Calculated properties

When the point defect Asᵢ in Y₃Al₅O₁₂ garnet is calculated with DD-RSH-CAM (remark: the guest may have taken a host atom's site; this charge state isn't settled), the nearest-neighbor As-Al distance (charge state -3) is 2.27 Å.

We ran LDA on polar orthorhombic HfO₂ (space group Pca2_1) with 6.25% of the cations replaced by La and 6.25% by Nb ((001) film at 0% biaxial strain, one quasi-random Hf28La2Nb2O64 cell, single domain, axis 1 the long one and 3 along the polarization as counted from fluorite) (remark: not checked against measurements) and found that its piezoelectric strain coefficient d33,f of a clamped thin film, normal to the film plane is -4.46 pm/V.